- reaction MoO2(acac)* → MoO(acac)* + O* on Mo(321), acac: acetylacetonate: RPBE//rev-vdW-DF2 (remark: this method puts whole depositions too far uphill) reaction energy for separately adsorbed reactants and products -0.99 eV
- hexafluoroacetylacetone (enol) adsorbed on fluorinated monoclinic HfO2(-111), with 18.3 F per nm², coverage 0.76 per nm², intact: r2SCAN+rVV10 (remark: not checked against measurements; the surface is metastable, as it has a lower form; a bond of the surface opens) energy of adsorption, negative when adsorption is favorable -0.98 eV
- the gas-phase dissociative electron attachment e⁻ + GaMe2(iBu) → GaMe2⁻ + iBu: B2GP-PLYP-D3(BJ)//ωB97X-D3(BJ) (remark: not checked against measurements) reaction threshold energy from thermochemistry at 0 K 2.15 eV
- pristine (0001) facet of α-phase Al2O3, N atom (bonded to 2 H and C, and to Al of the surface) of intact adsorbed aniline, surface coverage 0.73 nm⁻²: HSE06 ΔSCF on r2SCAN+rVV10 geometries (remark: not checked against measurements) N 1s XPS chemical shift vs. N bonded to 2 H and C in gas-phase aniline (C6H5NH2) 1.75 eV
- amorphous SiO2 with 4.1 OH per nm², etch step (*O)2SiF2 + PF3(g) → (*O)SiF3 + *OPF2 (PF3 breaking the Si-O back bond; once the site has reacted with 1 HF), at the Si that starts bonded to F at 1.57, F at 1.58, O at 1.60 and O at 1.61 Å, whose 1.61 Å bond breaks, 1.45 nm² cell: transition-state theory on HSE06-D3(BJ)//r2SCAN+rVV10 with a CCSD(T) cluster correction (remark: r2SCAN+rVV10 missed its lab check on barriers; one patch of a glass that a learned potential made; one site of one small amorphous model; the surface is metastable, as it has a lower form) log10 of the rate of passage through the TS in s⁻¹ per free site from the gas-phase reactant at 1 Torr and 25 °C -29.5, log10 of the rate of passage through the TS in s⁻¹ per free site from the gas-phase reactant at 1 Torr and 250 °C -16.5, log10 of the rate of passage through the TS in s⁻¹ per free site from the gas-phase reactant at 1 Torr and 600 °C -9.4, log10 of the forward rate constant (s⁻¹) at 25 °C, starting from the adsorbed reactant -27.4, log10 of the forward rate constant (s⁻¹) at 250 °C, starting from the adsorbed reactant -10.8, log10 of the forward rate constant (s⁻¹) at 600 °C, starting from the adsorbed reactant -2.0
- amorphous TiO2 with 4.1×10¹⁴ OH/cm², reaction O-[C5H13O2Si]* + HfCl4 → O-HfCl3* + [C5H13O2Si]Cl* at a full inhibitor layer of trimethoxy(propyl)silane (bound by Si(nPr)(OMe)3 + H* → SiC5H13O2* + CH4O; 2.0 per nm²), 1.46 nm² supercell, gas pressure 10 Pa: transition-state theory on r2SCAN+rVV10 (remark: not checked against measurements; from a constrained structure, not a true saddle; one patch of a glass that a learned potential made; the top may be a constrained point on the way into the layer; with estimated vibrations) log10 of the attempt frequency for reaction from the adsorbed state in s⁻¹ at 250 °C 14.1, log10 of the rate constant from the adsorbed state in s⁻¹ at 250 °C 3.8
- loss of one H atom from adsorbed SiH2CH2CHCH2 to the Co/Si-terminated CoSi(100) surface, leaving SiHCH2CHCH2* and H*: rev-vdW-DF2 (remark: this method missed its lab check; the top lies below the separated reactants or products) activation energy from the adsorbed reactant 0.20 eV
- step CoCl* + H* → Co* + HCl* on the Al/Co-terminated CoAl(110) surface: rev-vdW-DF2 (remark: this method puts whole depositions too far uphill; the program warned about an electronic state) reaction energy for separately adsorbed reactants and products 1.99 eV